Computed values

| compound | symmetry | system | theory | remark | result |
|---|---|---|---|---|---|
| monoclinic ZrO2 | P21/c | Zn on Zr's site | hybrid DFT (HSE06) | the host's gap may be too narrow | E(0/2-) - E_VBM 1.40 eV; E_CBM - E(0/2-) 3.87 eV |
| lanthanum- and gadolinium-doped Pca2_1 ZrO₂ with the two dopants on 3.12% and 3.12% of the cation sites respectively and 1.56% of the O sites vacant for charge compensation | - | stress-free, one quasi-random Zr30LaGdO63 cell, single domain, axis 1 the long one and 3 along the polarization as counted from fluorite | r2SCAN+rVV10 | not checked against measurements | piezoelectric coefficient e33 -1.76 C/m2; piezoelectric coefficient e31 -1.50 C/m2; piezoelectric coefficient e32 -2.03 C/m2; piezoelectric coefficient e15 -0.23 C/m2; piezoelectric coefficient e24 0.68 C/m2 |